Simulation summary

compound  symmetry  theory  remark  bulk over shear modulus  longitudinal sound speed [km/s]  transverse sound speed [km/s]  mean sound speed [km/s]  Debye temperature [K]  minimum lattice thermal conductivity [W/(m K)]
tetragonal Fe3Co2Rh  P4/mmm, #123  r2SCAN  metallic, and in good metals electrons carry most of the heat  1.94  6.20  3.42  3.82  495  1.4
tetragonal MoCr2PtN  P4/mmm, #123  r2SCAN  metallic, and in good metals electrons carry most of the heat  1.91  5.88  3.27  3.64  465  1.3
Ni5Cr(PO4)6  R3  r2SCAN+U  -  2.17  7.01  3.74  4.18  549  1.6
Mn2ZrS4  P4122  r2SCAN  -  2.69  5.30  2.64  2.96  320  0.77
orthorhombic ScGaSn  Cmcm, #63  r2SCAN  metallic, and in good metals electrons carry most of the heat  1.61  4.64  2.70  3.00  324  0.74
orthorhombic BaPd2Ga3  Cmcm, #63  r2SCAN  metallic, and in good metals electrons carry most of the heat  2.53  4.10  2.09  2.34  256  0.62
monoclinic LaCuSeS  P2_1/c, #14  r2SCAN  -  1.96  4.37  2.41  2.68  286  0.66
hexagonal BaPtTe  P-6m2, #187  r2SCAN+rVV10  metallic, and in good metals electrons carry most of the heat  2.20  3.47  1.84  2.06  200  0.42